DFT results

tetragonal AgCu5Zn4 [P4/mmm, tetragonal] by HSE06 -> calculated band gap 0.00 eV
HfNiGe [F-43m], (110) surface, 6.1 Å film by vdW-DF3-opt2 -> calculated band gap 0.00 eV
trigonal La2Fe3 [P-3m1, trigonal] by PBEsol+DMFT -> calculated band gap 0.00 eV
Sr2Ni2As2N [C2/m], (010) surface, 5.9 Å film by HSEsol -> calculated band gap 0.00 eV
orthorhombic Y2Co2Zn [Immm, orthorhombic] by PBEsol -> calculated band gap 0.00 eV
Sc5As4S [I4/m], (110) surface, 12.0 Å film by LDA -> calculated band gap 0.00 eV
tetragonal Co4AgAl5 (110) surface [P4/mmm, tetragonal], 4.0 Å film by PBEsol -> calculated band gap 0.00 eV
orthorhombic Ag2ClBr [Fmm2, orthorhombic] by HSE06 -> calculated band gap 2.71 eV